Calculated properties

At the r²SCAN level, orthorhombic NaBaP3O9 in P2_12_12_1 shows a cohesive energy E_coh of 5.38 eV per atom.
At the r²SCAN+rVV10 level, hexagonal Pd2Si in P-62m shows a cohesive energy E_coh of 5.26 eV per atom.
According to r²SCAN, malayaite (CaSnSiO5) has a cohesive energy E_coh of 5.78 eV per atom.
According to r²SCAN+rVV10, monoclinic KZn4(BO3)3 in P2/c has a cohesive energy E_coh of 5.22 eV per atom.
At the r²SCAN level, monoclinic B2S3 shows a cohesive energy E_coh of 4.72 eV per atom. Measurements on B2S3 (phase not stated) find a cohesive energy of 4.4 eV per atom (heats of formation).
At the r²SCAN level, trigonal Ba3NiTa2O9 in P-3m1 shows a cohesive energy E_coh of 6.54 eV per atom.
According to r²SCAN, θ-CuAl2 in I4/mcm has a cohesive energy E_coh of 3.86 eV per atom.
At the r²SCAN level, monoclinic K3Mo10O30 in C2/m shows a cohesive energy E_coh of 5.49 eV per atom.
At the r²SCAN level, GaV4S8 in F-43m shows a cohesive energy E_coh of 4.61 eV per atom.
At the r²SCAN level, CePt2 in Fd-3m shows a cohesive energy E_coh of 6.24 eV per atom.
According to r²SCAN+rVV10, rhombohedral ScCl3 in R-3 has a cohesive energy E_coh of 4.55 eV per atom. When it is measured, the cohesive energy is 4.45 eV per atom (heats of formation).
According to r²SCAN, Ca2N in R-3m has a cohesive energy E_coh of 3.89 eV per atom.
At the diffusion Monte Carlo level, Li2WO4-I (on the r2SCAN structure) shows a cohesive energy E_coh of 5.55 eV per atom.
At the RPA level, tetragonal ScCu2 in I4/mmm (on the r2SCAN structure) shows a cohesive energy E_coh of 3.74 eV per atom.
At the r²SCAN level, orthorhombic Th2S3 in Pnma shows a cohesive energy E_coh of 6.38 eV per atom.
At the r²SCAN level, trigonal ZrSeS in P3m1 shows a cohesive energy E_coh of 5.41 eV per atom.
At the r²SCAN level, tetragonal BaCuTeF in P4/nmm shows a cohesive energy E_coh of 4.41 eV per atom.
At the r²SCAN level, Ti4O7 in P-1 shows a cohesive energy E_coh of 6.76 eV per atom. Measurements on it find a cohesive energy of 6.5843 eV per atom (triclinic, 0 K).
According to AFQMC, cubic BaTiO3 in Pm-3m (on the r2SCAN structure) has a cohesive energy E_coh of 6.33 eV per atom.
According to r²SCAN+rVV10, CdGeP2 chalcopyrite has a cohesive energy E_coh of 3.28 eV per atom.
According to r²SCAN+rVV10, monoclinic KLuW2O8 in C2/c has a cohesive energy E_coh of 6.56 eV per atom.
At the diffusion Monte Carlo level, rhombohedral Bi2Se3 in R-3m (on the r2SCAN+rVV10 structure) shows a cohesive energy E_coh of 2.88 eV per atom. When Bi2Se3 (R-3m) is measured, the cohesive energy is 2.62 eV per atom (heats of formation).
According to r²SCAN+rVV10, CoPdO2 delafossite has a cohesive energy E_coh of 4.90 eV per atom.
At the RPA level, orthorhombic YAu3 in Pmmn (on the r2SCAN structure) shows a cohesive energy E_coh of 4.26 eV per atom.
At the r²SCAN level, orthorhombic Ba2YGaTe5 in Cmc2_1 shows a cohesive energy E_coh of 4.04 eV per atom.
At the r²SCAN level, B2 YIr shows a cohesive energy E_coh of 6.48 eV per atom.
At the r²SCAN+rVV10 level, alpha-PdSn2 shows a cohesive energy E_coh of 4.16 eV per atom.
At the AFQMC level, rock-salt RbI in Fm-3m (on the r2SCAN+rVV10 structure) shows a cohesive energy E_coh of 2.86 eV per atom. Experimentally, RbI (Fm-3m) has a cohesive energy of 2.721 eV per atom (298 K).
According to r²SCAN, monoclinic AlI3 in P2_1/c has a cohesive energy E_coh of 2.61 eV per atom. In experiments on AlI3 (P21/c), the cohesive energy is 2.46 eV per atom (heats of formation).
At the r²SCAN level, hexagonal W5B21 in P6_3/m shows a cohesive energy E_coh of 6.74 eV per atom.
At the r²SCAN+rVV10 level, β-NbPt3 shows a cohesive energy E_coh of 7.01 eV per atom.
At the r²SCAN level, hexagonal Mn2Mo3O8 in P6_3mc shows a cohesive energy E_coh of 5.65 eV per atom.